Simulation summary

We ran AMSET in PBEsol with spin-orbit coupling on BaSnTe2 (R-3m) (temperature: 600, carriers: holes, doping: 19) and found that its AMSET-predicted Seebeck coefficient α at nh = 10¹⁹ cm⁻³ and T = 600 K is 421 μV K⁻¹.